When ordered Mg0.4Zn0.6S0.2Te0.8 in R3m is calculated with HSEsol, the calculated lowest direct band-gap energy E_dir is 1.994 eV.